We ran HSE06+SOC on the GaSb0.125As0.875/Al0.5625In0.4375P heterojunction, strained to GaAs (001) and found that its conduction band offset (second layer relative to the first layer) is 0.102 eV, its valence band offset (first layer relative to the second layer) is 1.02 eV, its calculated band gap of the first layer is 1.06 eV and its calculated band gap of the second layer is 2.18 eV.